DFT results

compound	space group	system	theory	remark	vacuum work function [eV]	experiment
Li$_{2}$AuGa(110) surface	F$\bar{4}$3m	8.7 Å thick film	r2SCAN	-	3.94	-
CaZn$_{2}$Ge$_{2}$(100) surface	P4/nmm	6.3 Å thick film	PBE+D3(BJ)	-	4.13	-
C$_{2}$As$_{2}$Te	P$\bar{3}$m1	2D form, thickness of 2 layers	LDA	-	4.72	-
TiNbAlC(11$\bar{2}$0) surface	P6$_{3}$mc	4.6 Å thick film	r2SCAN	-	3.72	-
B2 IrAl(110) surface	Pm$\bar{3}$m	4.2 Å thick film	PBE	-	4.97	-
SrNi$_{2}$Ge$_{2}$(100) surface	I4/mmm	12.4 Å thick film	LDA	-	4.10	-
SnHgSeTe	R3m	sheet, 2 layers	PBE+D3(BJ)	doubtful	4.54	-
CrRuCuIn(110) surface	P4mm	9.1 Å thick film	PBEsol	not the ground state; doubtful: the cells may differ in a second way, such as a distortion that only some of them made, so their differences needn't come from the stated change	4.56	-
NbSSe	R3m	2D form, 1-layer-thick film	rev-vdW-DF2	doubtful	5.83	-
ZrGe (zirconium monogermanide)	-	(10$\bar{1}$0)-oriented slab, thickness ≈ 10 Å, Si substituted for the outermost Ge	PBE	-	4.36	-
NiAs-type PtSn	P63/mmc	(10-10) surface, 7.1 Å film	optB88-vdW	-	4.36	-
ZrTiN2	P-6m2	(11-20) surface, 4.6 Å film	LDA	-	3.71	-
AgCdSb	F-43m	(110) surface, 11.6 Å film	PBEsol	-	4.57	-
Rh (rhodium)	-	(0001)-oriented slab, thickness ≈ 11 Å, Pd substituted for the outermost Rh	LDA	-	5.33	-
MgCuSe$_{2}$(100) surface	Pmn2$_{1}$	6.0 Å thick film	LDA	-	5.66	-
WSiGe(0001) surface	P3$_{2}$12	8.9 Å thick film	PBEsol	-	4.40	-
C49 titanium disilicide(001) surface	Cmcm	5.3 Å thick film	PBE	-	4.57	TiSi2 (Fddd): work function 3.95 eV
CuO (cupric oxide)	P4$_{2}$/mmc	(101) facet, 15.1 Å thick film	r2SCAN	-	5.46	CuO (tenorite, C2/c): work function 5.3 eV
paracostibite cobalt antimony sulfide(001) surface	-	17.3 Å thick film	PBEsol	-	4.61	-
Heusler TiFe2Sn	Fm-3m	(110) surface, 8.4 Å film	r2SCAN	doubtful	4.39	-
HfSTe	C2/m	2D form, thickness of 2 layers	PBE+D3(BJ)	-	4.88	-
Hf$_{2}$SSe$_{2}$Te	Pm	2D form, 1-layer-thick film	LDA	-	5.09	-
TiNbP2	Imm2	(100) surface, 9.9 Å film	PBEsol	-	4.63	-
AgZn$_{2}$(10$\bar{1}$0) surface	P6$_{3}$/mmc	4.4 Å thick film	r2SCAN	doubtful	4.33	-
NbVN$_{2}$(11$\bar{2}$0) surface	P3m1	9.2 Å thick film	PBEsol	-	3.88	-
LiSc(110) surface	P4/mmm	12.5 Å thick film	PBEsol	-	3.16	-
ordered NbAs$_{0.5}$P$_{0.5}$(010) surface	Cm	5.1 Å thick film	PBE	-	4.44	-
CoNi$_{2}$Si$_{6}$(100) surface	I4/mmm	5.7 Å thick film	LDA	-	5.20	-
GeBiSbTe4	Cm	sheet, 2 layers	PBE+rVV10L	doubtful	5.24	-
AuCuSn$_{2}$(10$\bar{1}$0) surface	P$\bar{3}$m1	7.3 Å thick film	PBE+D3	-	4.15	-
CuZnS$_{2}$(010) surface	Pmc2$_{1}$	19.5 Å thick film	PBE	-	5.66	-
Mn$_{2}$CoNiP$_{2}$(100) surface	Pmn2$_{1}$	6.8 Å thick film	PBEsol	-	4.66	-